## LaAl2BiO6 (space group R32)
PET-OMat-S (machine-learned potential) results
remark: without LO-TO splitting
highest optical phonon frequency at Γ: 712 cm-1

## Al4N3Cl3, sheet
DFT-LDA results
remark: doubtful
conduction band minimum below the vacuum level: 3.45 eV

## Ca3TiCAs2 (space group P-6m2)
rSCAN results
average DOS within approximately ±0.2 eV of the Fermi level: 0.501 states/eV per atom
spin polarization around the Fermi energy: 7.09 %
largest local spin magnetic moment μ_spin: 0.757 μB

## matlockite-type SrFCl (space group P4/nmm), +2.4% biaxial strain in the (001) plane, other dimensions held
r2SCAN meta-GGA results
me*: 0.56 m_0

## HfZrO4 (space group P2_1/c)
MACE-MPA-0 (machine-learned potential) results
structural energy difference relative to the C2/m form: -42.06 meV/atom

## B2 CoFe (space group Pm-3m)
DFT (PBEsol) results
ρ_calc: 8.694 g cm⁻³
mean distance to the closest neighbouring atom: 2.424 Å
lattice parameter along the a axis: 2.799 Å
average Co-site bond length (12 nearest neighbors): 2.549 Å
observed: density 8.2 g/cm³ (wairauite), a = 2.857 Å (CsCl type)

## MnCoPdCu (space group Pmm2)
DFT (PBE) results
cell volume per atom: 13.2 Å3/atom

## KMnZrF7 (space group Cmcm)
r2SCAN meta-GGA results
net spin moment: 0.50 Bohr magnetons per atom